Calculated properties

Q: What does sX-LDA give for a neutral I vacancy (next to 1 I and 3 Sr) in SrI4 (space group P-1) (30-atom cell)?
A: The calculated widest gap near the Fermi level is 1.328 eV, the calculated gap between filled and empty levels is 1.328 eV, the net spin moment of the cell is 1 μB and the largest spin moment on one atom is 0.424 μB.